First-principles data

Within r²SCAN+rVV10, an isolated slab with 4 metal-atom layers built from bulk P42/nmc HfO2 in the (001) orientation (indices based on a 3.6 × 3.6 × 5.2 Å unit cell, F substituted for 2 O per 25 Å² on each face, 2 F per O removed) (remark: not checked against measurements; the film left that phase as it relaxed, and what it became depends on the search) is found to have a bond length averaged over cation layer 1 as counted from each of the two surfaces of 2.141 Å and a bond length averaged over cation layer 2 as counted from each of the two surfaces of 2.138 Å.

a free-standing (001) film of 3 cation layers cut from polar orthorhombic (Pca21) ZrO2 (polar axis c, bare, faces named by its polarization as cut) was studied in r²SCAN+rVV10 (remark: not checked against measurements; the film left that phase as it relaxed, and what it became depends on the search), where its mean nearest-neighbor cation–anion distance in cation layer 1 from the polarization's positive face equals 2.047 Å, its mean nearest-neighbor cation–anion distance in cation layer 2 from the polarization's positive face equals 2.079 Å and its mean nearest-neighbor cation–anion distance in cation layer 3 from the polarization's positive face equals 2.047 Å.

a Pca2_1 Hf0.5Zr0.5O2 (011) slab in vacuum (4 cation layers) (polar axis c, Hf and Zr in alternate planes, 1×2 cell, with 1 × (O²⁻ added on the positive face and O²⁻ taken off on the negative face) per 75 Å² cell, faces named by its polarization as cut) was studied in r²SCAN+rVV10 (remark: not checked against measurements; the film left that phase as it relaxed, and what it became depends on the search), where its mean nearest-neighbor cation–anion distance in cation layer 1 from the polarization's positive face equals 2.087 Å, its mean nearest-neighbor cation–anion distance in cation layer 2 from the polarization's positive face equals 2.121 Å, its mean nearest-neighbor cation–anion distance in cation layer 3 from the polarization's positive face equals 2.113 Å and its mean nearest-neighbor cation–anion distance in cation layer 4 from the polarization's positive face equals 2.063 Å.

an unsupported 7-cation-layer slab model of the rutile (P42/mnm) GeO2 (001) surface (bare surfaces) was studied in r²SCAN+rVV10 (remark: not checked against measurements), where its bond length averaged over cation layer 1 as counted from each of the two surfaces equals 1.793 Å, its bond length averaged over cation layer 2 as counted from each of the two surfaces equals 1.933 Å, its bond length averaged over cation layer 3 as counted from each of the two surfaces equals 1.885 Å and its bond length averaged over cation layer 4 as counted from each of the two surfaces equals 1.900 Å.

a free-standing (100) film of 4 cation layers cut from anatase (I41/amd) TiO2 (bare) was studied in r²SCAN+rVV10 (remark: not checked against measurements), where its bond length averaged over cation layer 1 as counted from each of the two surfaces equals 1.880 Å and its bond length averaged over cation layer 2 as counted from each of the two surfaces equals 1.942 Å.